Simulation summary

Crystal & Symmetry & Case & Method & Remark & Result \\
\hline
rock-salt HfC & Fm$\bar{3}$m & Pd substitutional on Hf (PdHf), 6.25% Pd doping & hybrid DFT (HSE06) & - & N(E) within ~0.4 eV of E$_F$ 0.091 states/eV per atom \\
cubic PdIn$_2$ & Fm$\bar{3}$m & (111) surface, 18.3 Å thick film & TM & doubtful & N(E) within ~0.2 eV of E$_F$ 0.424 states/eV per atom \\
CuAl2AsSe2 & I-4m2 & Bi substituting for Se, 1 in 10 & GW (G0W0@r2SCAN) & - & theoretical occupied-unoccupied gap 0.567 eV \\
monoclinic Au$_6$In$_2$Sn & C2/m & (010) surface, 8.0 Å thick film & DFT-LDA & - & surface energy per unit area 0.53 J m-2 \\